tetragonal Ca2Cu4ZnGa3 (P-4m2) was studied in GGA-PBEsol, where its density of states within about 0.4 eV of the Fermi level equals 0.461 states/eV per atom.

The neutral V_{Au} defect (site 4 of 4) in tetragonal Ba2Au5Ge3 (P-4m2) (30-atom cell) was studied in GGA-PBEsol, where its density of states within about 0.4 eV of the Fermi level equals 0.359 states/eV per atom.

The neutral Vac_{Pd} defect in monoclinic Ti3VPdSi3 (Pm) (32-atom cell, from the pure elements) was studied in GGA-PBEsol, where its formation energy equals 2.20 eV.

The W_{Sn} defect in fluorite-type PtSn2 (Fm-3m) (1 in 16) was studied in MACE-MPA-0 (machine-learned potential), where its substitution energy equals 2.30 eV.

Rb2CaZn2S4 (C2/m) was studied in HSE12, where its calculated widest gap near the Fermi level equals 3.901 eV and its calculated gap between filled and empty levels equals 3.901 eV.

YAuO2 (R-3m) was studied in HSEsol, where its calculated widest gap near the Fermi level equals 3.537 eV and its calculated gap between filled and empty levels equals 3.537 eV.

Within r²SCAN, the P_{Si} defect (site 2 of 2) in trigonal ZrNb2Si2C5 (P3m1) (1 in 8) is found to have a density of states within about 0.4 eV of the Fermi level of 0.290 states/eV per atom.

Within r²SCAN, the neutral La_{i} defect in tetragonal Mg2LaZn4 (I4/mmm) (28-atom cell) is found to have a density of states within about 0.4 eV of the Fermi level of 0.441 states/eV per atom.

orthorhombic Mo3GeSi5 (Imm2) was studied in r2SCAN+SOC, where its volume equals 13.6 Å³ per atom.

The Sn_{Al} defect (site 1 of 5) in trigonal Ga3Al5N7P (P3m1) (1 in 15) was studied in r2SCAN+D3(BJ)-ATM (remark: doubtful: the moment doesn't fit the electron count, so bands are partly filled on this k-mesh), where its net spin moment of the cell equals 0.521 μB and its largest spin moment on one atom equals 0.087 μB.

Within GGA-PBEsol, trigonal Nb4W3Mo2 (P-3m1) is found to have a lowest optical phonon at the zone centre (negative if imaginary) of 109.2 cm⁻¹.

The neutral V_{Fe} defect in cubic TmFe4Cu3O12 (Im-3) (40-atom cell) was studied in HSE, where its net spin moment of the cell equals 14 μB and its largest spin moment on one atom equals 1.975 μB.

The (101) surface of ScTi2Ga4 (I4/mmm) (8.3 Å film) was studied in LDA, where its calculated band gap equals 0.00 eV.

The (100) surface of SrMgPt2Sn (I-4m2) (6.5 Å film) was studied in GGA-PBEsol, where its work function equals 3.65 eV.

Within MS1, SrS3 (Aea2) is found to have a calculated widest gap near the Fermi level of 1.726 eV and a calculated gap between filled and empty levels of 1.726 eV.

The neutral V_{S} defect (site 7 of 7) in triclinic Pb3Bi2S6 (P-1) (44-atom cell, from the pure elements) was studied in r2SCAN+rVV10+SOC (remark: doubtful: it includes the strain energy of another functional's geometry), where its formation energy equals 1.88 eV.

Within RPA@r2SCAN, SrSnO3 (R-3c) (remark: doubtful: it includes the strain energy of another functional's geometry) is found to have a formation energy of -2.54 eV per atom.

Within LDA, the neutral V_{Zn} defect (site 3 of 4) in monoclinic AgCu4Zn8 (C2/m) (26-atom cell, from the pure elements) (remark: doubtful: it includes the strain energy of another functional's geometry) is found to have a formation energy of 1.42 eV.

The neutral Cr_{Ti} defect in rhombohedral Cu2Ti3CrS8 (R-3m) (28-atom cell) was studied in PBEsol+DMFT (remark: not the ground state), where its largest lasting moment of a d shell in the paramagnet equals 3.089 μB and its largest instantaneous moment of a d shell equals 3.324 μB.

Within GW (G₀W₀@r2SCAN), beta-cristobalite silicon dioxide (I-42d) is found to have a calculated widest gap near the Fermi level of 9.038 eV and a calculated gap between filled and empty levels of 9.038 eV. Experiment gives SiO2 (phase not stated) a band gap of 9.0 eV (indirect).

Within N12, the neutral V_{Bi} defect in rhombohedral AuBi2Sb (R-3m) (28-atom cell, from the pure elements) (remark: doubtful: it includes the strain energy of another functional's geometry) is found to have a formation energy of 0.33 eV.

Within LDA, orthorhombic CuZn3Ga (Cmcm) (remark: doubtful: it includes the strain energy of another functional's geometry) is found to have a formation energy of -0.02 eV per atom.

Within r2SCAN+D3(BJ), monoclinic CdPSe2S (C2/m) is found to have a formation energy of -0.48 eV per atom.

Within HSE, the (1 0 0) face of tetragonal MgTi2Pt2 (P4/mbm) (3.8 Å film) is found to have a work function of 3.95 eV.

The neutral V_{Sc} defect in monoclinic ScHf2ZrN4 (P2/m) (32-atom cell) was studied in r2SCAN+SOC, where its density of states within about 0.4 eV of the Fermi level equals 0.242 states/eV per atom.

Within LDA, monoclinic CdHg6SeTe2S4 (Cm) (remark: doubtful: it includes the strain energy of another functional's geometry) is found to have an energy of mixing from CdHg6SeTe6 and CdHg6SeS6 in the Imm2 structure of 13.22 meV/atom.

The (1 0 1) face of tetragonal V5Pt4Ni (P4/mmm) (10.5 Å film) was studied in HSE, where its work function equals 4.35 eV.

Within TM, orthorhombic MgZnV2O6 (Amm2) is found to have a net magnetic moment of 0.20 μB per atom.

Within GGA-PBEsol, a (010)-oriented film of Pt5In (about 12 Å thick, with Ag for the outermost Pt) is found to have a calculated band gap of 0.00 eV.

Within HSE, the (1 0 0) face of tetragonal Cd3Hg2S4Se (I-4m2) (8.3 Å film) is found to have a calculated band gap of 1.78 eV.

Within GGA-PBEsol, the neutral Se_{i} defect in tetragonal Hg2Zn2Se3Te (P-4m2) (32-atom cell, from the pure elements) (remark: doubtful: the cell, or its vacuum, may be too small for this result) is found to have a formation energy of 1.15 eV.

Within r²SCAN, monoclinic In5Al3P3As5 (Pm) is found to have a lattice constant a of 7.175 Å, a lattice constant b of 4.136 Å and a lattice constant c of 13.60 Å.